Computed values

[r2SCAN] amorphous gallium zinc oxide with an atomic Ga:Zn ratio of 1:5, Zn atom (bonded to 3 O; to 4 O without the defect; 3.24 Å from the defect) at interstitial H (charge -1; as H on metal; nearest metals Zn at 1.6 Å, Ga at 1.7 Å, Ga at 3.1 Å, Zn at 3.2 Å and Zn at 3.4 Å) (remark: not checked against measurements; a learned potential made the glass; usually not the lowest form at this charge; without the cell's charged background, about 0.2 eV higher per unit of positive charge; with the core hole its sign may differ): initial-state Zn 1s binding energy relative to the average for zinc in the defect-free film = 0.70 eV, initial-state ΔBE(Zn 1s) vs. the same atom without the defect = 0.40 eV